Calculated properties

A N self-interstitial (N_i) in β-silicon nitride (charge +1, C1 symmetry, local vibrational mode: the highest of 2, mainly a stretch of N-N) was studied in HSE06 at r²SCAN's lattice (remark: the structure may be metastable in r2SCAN), where its ν_harm equals 1816 cm-1. Within r²SCAN+rVV10//rev-vdW-DF2, the reaction CH2CHCO* + O* → CH2CCO* + OH* on Rh(111) (remark: the same calculation in rev-vdW-DF2 missed its lab check; the slab's lower magnetic state isn't used) is found to have an Ea relative to separately adsorbed reactants of 1.79 eV.